Lu/InAlP₂(110) interface by r2SCAN meta-GGA => interface energy -2.06 J/m²
Ni₃Si/Si(001) interface, with interfacial Ir by r2SCAN meta-GGA => interface energy 0.38 J/m²
La₃S₄/Si(001) interface by r2SCAN meta-GGA => interface energy 0.91 J/m²
Pt₂Ga₃/ZnO(0001) interface by r2SCAN meta-GGA => interface energy 1.07 J/m²